Computed values

- AuBr$_{3}$I$_{2}$Rb$_{6}$ in C2/m: HSE06 theoretical band-gap energy 3.98 eV
- C$_{2}$H$_{6}$SeSCl$_{2}$ in P2$_{1}$: r2SCAN+rVV10 theoretical band-gap energy 2.92 eV
- Ge$_{3}$S$_{2}$Se in P2$_{1}$/m: HSE06 theoretical band-gap energy 0.90 eV
- Ni$_{2}$PtSn in P4/mmm: HSE06 theoretical band-gap energy 0.00 eV
- Ba$_{3}$O$_{5}$TeYb$_{2}$ in P4/mmm: HSE06 theoretical band-gap energy 3.01 eV
- Al$_{2}$BaMgZn$_{4}$ in R-3m: r2SCAN theoretical band-gap energy 0.00 eV
- As$_{3}$Ba$_{2}$U in C2/m: HSE06 theoretical band-gap energy 0.94 eV
- CCe$_{2}$Si$_{2}$Tc$_{2}$ in C2/m: r2SCAN theoretical band-gap energy 0.00 eV
- Ca2IrAl3 in P63/mmc: r2SCAN theoretical band-gap energy 0.00 eV
- CuEuS$_{2}$ScSe in Cmcm: HSE06 theoretical band-gap energy 1.25 eV
- AuBi$_{4}$Pd in I4/mcm: r2SCAN+rVV10 theoretical band-gap energy 0.00 eV
- BCrF$_{6}$In in P1: GW (G0W0@r2SCAN) theoretical band-gap energy 5.05 eV
- N$_{6}$Na$_{3}$Pa$_{2}$Ta in C2/m: HSE06 theoretical band-gap energy 2.64 eV
- Cr$_{3}$F$_{9}$K in Amm2: HSE06 theoretical band-gap energy 0.00 eV
- HO$_{4}$SeTl in P2$_{1}$/m: HSE06 theoretical band-gap energy 5.10 eV
- Cu$_{2}$F$_{9}$K$_{3}$Li in P-3m1: HSE06 theoretical band-gap energy 1.03 eV
- B$_{3}$Ba$_{3}$CrO$_{9}$ in R-3: HSE06 theoretical band-gap energy 4.73 eV
- NaCd2GaF8 in Cmmm: r2SCAN theoretical band-gap energy 4.56 eV
- CsH$_{8}$N$_{3}$ in C222$_{1}$: HSE06 theoretical band-gap energy 3.61 eV
- CsCuO$_{2}$Rb$_{2}$ in I4/mmm: HSE06 theoretical band-gap energy 2.84 eV
- At$_{3}$Ba in P2$_{1}$/m: HSE06 theoretical band-gap energy 0.00 eV
- Bi$_{3}$I$_{2}$O$_{4}$Rb in Amm2: HSE06 theoretical band-gap energy 2.59 eV
- Al$_{3}$FeHf in Pnma: r2SCAN theoretical band-gap energy 0.00 eV
- C$_{7}$H$_{9}$ClN$_{4}$O$_{2}$ in P-1: HSE06 theoretical band-gap energy 3.09 eV